DFT results

LaRh2Zn4 (P42/mnm); r2SCAN; abs. cross section per particle volume (small sphere in water, 400–700 nm) 16 μm²/μm³; abs. cross section per particle volume (small sphere in water, 700–1350 nm) 4.5 μm²/μm³
Sc$_{2}$Pd$_{3}$Zn (No. 164); r2SCAN; bulk modulus K 128 GPa
LiMoSiO$_{4}$ (No. 63); r²SCAN+U; electron density-of-states effective mass 1.5 m₀; conduction-band effective DOS at 300 K 4.8e+19 per cm³; energy separation to the next conduction band of the same spin 0.00 eV; hole mass 3.7 m₀; density of states effective mass of holes 3.7 m₀; effective DOS N$_{v}$ (T = 300 K) 1.8e+20 per cm³
tau-V$_{2}$Co$_{21}$B$_{6}$; r2SCAN; DOS at the Fermi level 0.71 per eV per atom
CrSnVO$_{6}$ (No. 102); r²SCAN+U; Cr 3d orbital occupancy per atom 4.0; DOS-weighted average of E − E$_{VBM}$ over occupied Cr 3d states -2.24 eV; Sn 5s orbital occupancy per atom 0.6; DOS-weighted average of E − E$_{VBM}$ over occupied Sn 5s states -7.27 eV; Sn 5p orbital occupancy per atom 0.8; DOS-weighted average of E − E$_{VBM}$ over occupied Sn 5p states -4.99 eV
Na$_{2}$Al$_{2}$SnS$_{6}$ (No. 12); r2SCAN; formation energy per atom -1.1 eV/atom
In2PaTaO8 (Cmmm); r2SCAN; mean Bader charge on indium atoms 2.03 e; mean Bader charge on protactinium atoms 2.99 e; mean Bader charge on tantalum atoms 3.04 e; mean Bader charge on oxygen atoms -1.26 e
Ca$_{2}$NiPt$_{3}$Ge$_{4}$ (No. 115); r2SCAN; Ni–Ge nearest-neighbor distance 2.46 Å; Pt–Ge nearest-neighbor distance 2.46 Å; Ca–Pt nearest-neighbor distance 3.24 Å
KInI2 (P4/mmm); r²SCAN+rVV10; average Bader volume of K 22.5 Å^3; average Bader volume of In 32.9 Å^3; average Bader volume of I 55.9 Å^3
Ca$_{2}$ScZrSb$_{4}$ (No. 10); r²SCAN+rVV10; optical reflectivity R at 450 nm 30 %; optical reflectivity R at 550 nm 32 %; optical reflectivity R at 633 nm 40 %; optical reflectivity R at 650 nm 42 %
PdAg$_{2}$Au$_{8}$ (No. 12); r2SCAN; interband contribution to ε$_{2}$ at 0.5 eV 54; interband contribution to ε$_{2}$ at 0.75 eV 13; interband contribution to ε$_{2}$ at 1 eV 6.4; interband contribution to ε$_{2}$ at 1.25 eV 5.1; interband contribution to ε$_{2}$ at 1.5 eV 6.2; interband contribution to ε$_{2}$ at 2 eV 8.2
Tl$_{2}$SnS$_{3}$ (No. 12); r²SCAN+rVV10; hole effective mass at 7° from the a axis 0.19 m₀; m*$_{h}$,b 0.51 m₀; hole effective mass at 7 degrees from the direction perpendicular to the ab plane 0.87 m₀
PbTmCuSe$_{3}$ (No. 62); r2SCAN; mean Bader charge on lead atoms 1.07 e; mean Bader charge on thulium atoms 1.88 e; mean Bader charge on copper atoms 0.30 e; mean Bader charge on selenium atoms -1.08 e
Fe$_{3}$Ni$_{3}$Pt$_{2}$ (No. 47); r2SCAN; ρλ figure of merit along the worst transport axis 14.0 ×10⁻¹⁶ Ω m²; spin polarization of the current 64 %
LiBaGdS$_{3}$ (No. 63); r2SCAN; V$_{zz}$(Li) -0.043 ×10²¹ V/m²; EFG asymmetry parameter η at the Li site 0.18; modulus of the lithium nuclear quadrupole coupling e²Qq/h 0.041 MHz; highest Li NQR frequency 0.021 MHz; V$_{zz}$(Ba) 1.19 ×10²¹ V/m²; EFG asymmetry parameter η at the Ba site 0.56
Tl$_{7}$SbH$_{12}$ (No. 6); r2SCAN; formation energy per atom 0.1 eV/atom
PtH2Br4 (P-1); r²SCAN+rVV10 shifted to the HSE06 gap; photon energy hν at the 1 per micron onset of direct absorption 3.22 eV; calculated onset–gap separation (E$_{onset}$ − E$_{gap}$) 0.46 eV; photon energy hν at the 10 per micron onset of direct absorption 4.53 eV; direct contribution to the absorption coefficient at 589 nm 0.00 per μm; ideal PCE at 0.5 μm absorber thickness (direct transitions only) 2.9 %
Na$_{2}$Hg$_{2}$IrO$_{6}$ (No. 12); r2SCAN; Ir–O nearest-neighbor distance 1.86 Å; Hg–O nearest-neighbor distance 2.02 Å; Na–O nearest-neighbor distance 2.35 Å
Sr2Ca3Pd2 (C2/m); r2SCAN; mean atomic volume 33 Å^3/atom
Ti$_{4}$NbGe$_{3}$ (No. 140); r2SCAN (remark: metallic, and in good metals electrons carry most of the heat); Pugh's ductility index (B/G) 1.99; longitudinal acoustic velocity 6.17 km/s; v$_{t}$ 3.39 km/s; Debye-averaged speed of sound 3.77 km/s; Debye characteristic temperature 445 K; theoretical minimum κ$_{L}$ 1.1 W m⁻¹ K⁻¹
Rb$_{3}$LaTb$_{2}$Se$_{6}$ (No. 12); r²SCAN+rVV10; Tb–Se nearest-neighbor distance 2.90 Å; La–Se nearest-neighbor distance 3.00 Å; Rb–Se nearest-neighbor distance 3.37 Å
Ag2PbSiS4 (I222); r²SCAN shifted to the HSE06 gap with spin–orbit coupling; n(0) 2.83; high-frequency dielectric constant ε$_{∞}$ 8.01; real part of the complex refractive index at 589 nm 3.04; zero-frequency electronic birefringence Δn(0) 0.089; birefringence at a wavelength of 589 nm 0.084; photon energy hν at the 1 per micron onset of direct absorption 0.83 eV
Sc5ZrAu4 (P4/mmm); r2SCAN; optical reflectivity R at 450 nm 34 %; optical reflectivity R at 550 nm 43 %; optical reflectivity R at 633 nm 53 %; optical reflectivity R at 650 nm 55 %
ZrIrGa$_{4}$ (No. 63); r2SCAN; optical reflectivity R at 450 nm 57 %; optical reflectivity R at 550 nm 57 %; optical reflectivity R at 633 nm 57 %; optical reflectivity R at 650 nm 57 %